According to DFT-r2SCAN, Hf2Ni3Al5 (Fm-3m) has a mean energy of a set of vacancies of -1.46 eV.